Computed values

Crystal  System  Theory  Remark  Result
the gas-phase reaction BH2Ph → BH + C6H6  -  ωB97M-V//PBE0-D3(BJ)  not checked against measurements  reaction enthalpy ΔHr at T = 298 K 378.7 kJ/mol; reaction Gibbs free energy at 298 K and 1 bar 341 kJ/mol; reaction Gibbs free energy at 500 K and 1 bar 315 kJ/mol; reaction Gibbs free energy at 700 K and 1 bar 290 kJ/mol
the gas-phase abstraction Al(CH3CH(CH3)O)(CH3)2 + CH3 → Al(CH3CH(CH3)O)(CH2)(CH3) + CH4  -  ωB97M-V//ωB97X-D3(BJ)  -  enthalpy change of the reaction at 298 K -24.3 kJ/mol; reaction Gibbs energy ΔrG at 100 °C and 1 bar -19.9 kJ/mol; reaction Gibbs energy ΔrG at 200 °C and 1 bar -18.9 kJ/mol; reaction Gibbs energy ΔrG at 300 °C and 1 bar -17.9 kJ/mol; reaction Gibbs energy ΔrG at 400 °C and 1 bar -16.8 kJ/mol
Nb(CH3O)5 + Si2H6 → NbH(CH3O)4 + CH3OSiH2SiH3 (gas-phase ligand exchange)  -  PBE0-D3(BJ)//ωB97X-D3(BJ)  not checked against measurements  enthalpy change of the reaction at 298 K 39.2 kJ/mol
gas-phase reaction BiPh3 + HF → BiPh2F + C6H6  -  ωB97M-V//PBE0-D3(BJ)  not checked against measurements  reaction enthalpy ΔHr at T = 298 K -66.6 kJ/mol; reaction Gibbs free energy at 298 K and 1 bar -76 kJ/mol; reaction Gibbs free energy at 500 K and 1 bar -83 kJ/mol; reaction Gibbs free energy at 700 K and 1 bar -91 kJ/mol
gas-phase reaction Hf(tBu)(OMe)3 → HfH(OMe)3 + Me2C=CH2  -  CCSD(T)//PBE0-D3(BJ)  not checked against measurements  reaction enthalpy ΔHr at T = 298 K 91.1 kJ/mol
the gas-phase reaction Al(Me-amd)(C2H5)2 → Al(Me-amd)(C2H5)(CH2) + CH3  Me-amd: N,N'-dimethylacetamidinate  PBE0-D3(BJ)  not checked against measurements  reaction enthalpy ΔrH at T = 298 K 343.5 kJ/mol; ΔrS(298 K, 1 bar) 176 J/(mol K)
gas-phase reaction SiBr4 + NH3 → SiBr3(NH2) + HBr  -  ωB97M(2)//PBE0-D3(BJ)  -  reaction enthalpy ΔHr at T = 298 K 12.8 kJ/mol
gas-phase reaction AlCl2(OEt) → AlCl2(OH) + C2H4  -  ωB97M(2)//PBE0-D3(BJ)  not checked against measurements  reaction enthalpy ΔHr at T = 298 K 54.4 kJ/mol